Computed values

r2SCAN on r2SCAN+rVV10 geometries run on hydroxyl-covered hexagonal La₂O₃(0001) bearing 10.0 OH groups per square nanometer, O atom (in C2H6AlO; bonded to H and Al, and to La of the surface; accepting 2 H bonds from O) of the adsorbed product of the step O-AlEt2* + H2O → O-AlEt(OH)* + C2H6 (earlier: AlEt3 monomer binds at O-H and loses Et as C2H6), surface concentration Γ = 0.83 nm⁻² (remark: one of several forms of this termination; the surface is metastable, as it has a lower form; the product may have lower forms; a little less sure, as it converged slowly) finished: final-state Bader charge of O, including the core-hole charge = -0.84 e, Bader electron gain ΔN of the adsorbate in response to core ionization (overestimates the transferred charge) = 0.15
r2SCAN on r2SCAN+rVV10 geometries run on hydroxylated monoclinic HfO₂ (001) facet with 7.6 μ-OH groups per nm², O atom (bonded to Mo; accepting an H bond from O) of intact adsorbed MoO2Cl2, surface concentration Γ = 0.95 nm⁻² finished: ground-state Bader charge of O = -0.77 e, final-state Bader charge of O, including the core-hole charge = -0.51 e, Bader electron gain ΔN of the adsorbate in response to core ionization (overestimates the transferred charge) = 0.31
r2SCAN on r2SCAN+rVV10 geometries run on α-cristobalite SiO₂(101) slab with single (Q3) silanols at a coverage of 4.9 nm⁻², O atom (in C10H10O3Sc; bonded to C and O; accepting an H bond from O; one of 2 alike) of the adsorbed product of the step O-Sc(C5H5)2* + O3 → O-Sc(C5H5)(C5H5O3)* (earlier: ScCp3 binds at O-H and loses Cp as CpH), surface concentration Γ = 0.61 nm⁻² (remark: the product may have lower forms) finished: ground-state Bader charge of O = -0.56 e, CLS_max − CLS_min for O 1s over like atoms (initial state) = 0.15 eV
r2SCAN on r2SCAN+rVV10 geometries run on bare wurtzite ZnO(10-10), surface O atom (bonded to 3 Zn, and to Al of the adsorbate; 0.2 Å below the adsorbate-free surface's top heavy atom) beside the adsorbed product of the step AlMe2* → AlMe* + Me* (earlier: AlMe3 monomer dissociates at its bond to Me), coverage 0.75 per nm² (remark: the product may have lower forms) finished: ground-state Bader charge of O = -1.44 e, final-state Bader charge of O, including the core-hole charge = -0.88 e
r2SCAN on r2SCAN+rVV10 geometries run on hydroxylated α-Al₂O₃(0001) surface with 15.3 bridging OH groups per nm², surface O atom (bonded to H and 2 Al, and to Zr of the adsorbate; donating 2 H bonds to O; level with the adsorbate-free surface's top heavy atom; one of 3 alike) beside intact adsorbed Zr(OMe)4, surface concentration Γ = 0.73 nm⁻² finished: ground-state Bader charge of O = -1.51 e, final-state Bader charge of O, including the core-hole charge = -0.94 e, CLS_max − CLS_min for O 1s over like atoms (initial state) = 0.26 eV